Computed values

Measurements on unstrained ZrBaO3 (Pm-3m) find a static permittivity of 43 (ceramic, at 1 MHz). When tetragonal ZrBaO3 (I4/mcm) ((001) in-plane biaxial strain of -3%) is calculated with r2SCAN, the static relative permittivity is 45.
When rhombohedral Zn2CuBa (R3m) is calculated with PET-OMAD-S (machine-learned potential), the elastic constant C44 is 6.42 GPa and the VRH Poisson's ratio is 0.339.
When YCdCu (I4mm) is calculated with LDA, the N(E) within ~0.2 eV of EF is 0.779 states/eV per atom and the Fermi-surface average of vF is 3.966 10⁵ m/s.
We ran PBEsol on tetragonal BiIr2Zr2Sb (P-4m2) and found that its bulk modulus B is 156 GPa.
We ran BLYP on tetragonal GaHg2NaS4 (I-42m) (cell parameters taken from AgHg2GaS4) and found that its lowest Γ-point phonon frequency excluding acoustic modes (imaginary reported as negative) is 23.92 cm^-1.
When hexagonal LaBa (P-6m2) is calculated with BLYP (remark: without LO-TO splitting), the highest-frequency Γ mode without LO–TO splitting is 92 cm^-1.
When NbCoPb (F-43m) is calculated with PBEsol, the calculated Eg (direct) is 1.314 eV.
When InGa4As2Sb3 (R3m) (+1.5% uniaxial strain along [0001], other dimensions held) is calculated with PET-OMat-S (machine-learned potential) (remark: without LO-TO splitting), the highest-frequency Γ mode without LO–TO splitting is 233 cm^-1.
We ran HSE06 on orthorhombic GaAl3Mo4Zr4 (Amm2) and found that its N(E) within ~0.4 eV of EF is 0.414 states/eV per atom.
When Ta3Mo3Sb2 (R32) is calculated with PBEsol, the bulk modulus B is 223 GPa.
We ran PBEsol on rhombohedral Sn2ZnCrO6 (R3) (remark: without LO-TO splitting) and found that its highest-frequency Γ mode without LO–TO splitting is 512 cm^-1.
Measurements on Sn (I4/mmm) find a bulk modulus of 56.65 GPa (body-centered tetragonal, high-pressure phase, extrapolated to zero pressure, diamond anvil XRD). We ran PBEsol on bct Sn (I4/mmm) and found that its bulk modulus B is 55 GPa.